Computed values

compound  case  theory  remark  binding energy of the reactant to the surface (negative if bound) [eV]  E_rxn of the product vs. separated reactants [eV]  ΔE_rxn relative to the separated reactants, best site found [eV]
α-cristobalite SiO2(101) with 4.9 single silanols per nm²  reaction O-H* + W(NtBu)2(NMe2)2 → O-W(NtBu)(NHtBu)(NMe2)2* (addition across a double bond), 1.63 nm² cell  r²SCAN+rVV10  not checked against measurements  -1.17  -1.57  -1.77